Computed values

Within HSE06, YCuTe2 in P2/m is found to have a lattice constant a of 6.948 Å, a lattice constant b of 4.342 Å, a lattice constant c of 7.512 Å and a β of the conventional cell of 90.93 °.